Calculated properties

Crystal; Symmetry; Case; Functional; Remark; Result
tetragonal P42/nmc HfO2 with Al and Nb substituting 6.25% and 6.25% of the cations, respectively; -; polar-phase (001) in-plane lattice, ε∥ = +2%, this phase in its lowest-energy epitaxial orientation, single quasirandom Hf28Al2Nb2O64 supercell; PBEsol; "not checked against measurements; the tetragonal cell is distorted, and is tetragonal only on average"; "shortest edge of the pseudocubic cell 5.017 Å; middle edge of the pseudocubic cell 5.080 Å; longest edge of the pseudocubic cell 5.335 Å"
amorphous InGaO_x (In/Ga = 1/1); -; "Ga atom (bonded to 5 O; 2.94 Å from the defect) at an O vacancy holding one H (charge -1; as H on metal; the missing O was bonded to 1 In and 2 Ga; nearest metals Ga at 1.9 Å, Ga at 2.0 Å, In at 2.2 Å, In at 3.1 Å and Ga at 3.2 Å)"; HSE06 on r²SCAN geometries; "such values missed their lab check; a learned potential made the glass; it may ionize in a larger cell; metals trap two of the electrons, and in HSE06 such forms are almost never as stable as charge +1"; quadrupole coupling C_Q of ⁷¹Ga -11.8 MHz
bare Ru(0001) versus α-cristobalite SiO2(101) with 4.9 Cl per nm²; -; initial uptake of tricarbonyl(trimethylenemethane)ruthenium with no inhibitor, 10 Pa precursor partial pressure; transition-state theory on rev-vdW-DF2//r²SCAN+rVV10 (no better than guessing on published processes); "this method missed its lab check on sticking probabilities; first steps on ideal surfaces, not a film's selectivity; this approach missed its lab check on selectivity; uptake on Ru(0001) may be too high"; "log10 of the uptake rate on Ru(0001) over that on chlorinated cristobalite (150 °C) 21.4; log10 of the uptake rate on Ru(0001) over that on chlorinated cristobalite (250 °C) 17.9; log10 of the uptake rate on Ru(0001) over that on chlorinated cristobalite (350 °C) 15.5"
HfO2; Pca21; N migration by the interstitial mechanism, path: the lowest for long-range travel along one line, charge -3; PBEsol; "depends on the cell's size; a rival form or path lies close; not checked against measurements"; "migration volume (positive if pressure raises the barrier) -1.8 Å³; slope of the migration barrier with tensile biaxial strain in the (001) plane 118 meV/%; slope of the migration barrier with tensile strain under uniaxial stress along [100] 56 meV/%"
(10-14) NiCl2; -; reaction Ni* + NMe3(g) → Ni(NMe3)* at a top Ni atom (originally bonded to 5 Cl), surface area of 1.44 nm² per cell; RPBE//r²SCAN+rVV10; not checked against measurements; reaction energy of the ligand's uptake -0.29 eV
a-SiO2 (4.1 OH/nm²); -; "HfCl4 adsorbed on a full inhibitor layer of 1,3-diisopropylimidazol-2-ylidene (bound by IiPr + H* → C9H17N2*; 0.7 per nm²), at a gas pressure of 10 Pa, in a 1.45 nm² simulation cell"; transition-state theory on r²SCAN+rVV10; "not checked against measurements; one patch of a glass that a learned potential made; the slab has a lower form; with estimated vibrations"; log10 of the equilibrium fractional coverage by the intact molecule, ignoring reactions (250 °C) 0.0
an isolated pair of neutral K and Cr atoms; -; lowest electronic state found, relative to the separate atoms; scalar-relativistic r²SCAN; not checked against measurements; "interaction energy (0.2 Å apart) 8741.1 eV; interaction energy (0.25 Å apart) 5497.2 eV; interaction energy (0.3 Å apart) 3603.0 eV; interaction energy (0.35 Å apart) 2440.8 eV; interaction energy (0.4 Å apart) 1700.2 eV; interaction energy (0.45 Å apart) 1223.4 eV"
gaseous SnH(NH2)2; -; name: diamidohydridotin; ωB97M-V without VV10//ωB97X-D3(BJ); -; dipole moment 1.95 D